Within r2SCAN+SOC, Ta5W4Mo (P4/mmm) (+3% uniaxial strain along [110]) is found to have a density of states N(E) averaged over approximately EF ± 0.2 eV of 0.671 states/eV per atom.